Q: What does TM give for Bi2SnAu2 (space group P21/m, monoclinic)?
A: The density of states within about 0.2 eV of the Fermi level is 0.395 states/eV per atom.

Task: estimate the AM05 result for AuV6 (space group R-3, rhombohedral).
Answer: density of states within about 0.2 eV of the Fermi level 0.967 states/eV per atom

Q: What does GGA-PBEsol give for the (11-20) surface plane of Bi2SbTe (space group R-3m, rhombohedral) (6.9 Å film)?
A: The density of states within about 0.2 eV of the Fermi level is 0.579 states/eV per atom.

Task: estimate the r²SCAN result for the (10-10) surface plane of PbZnYb (space group P63mc, hexagonal) (4.1 Å film) (remark: doubtful).
Answer: density of states within about 0.2 eV of the Fermi level 1.580 states/eV per atom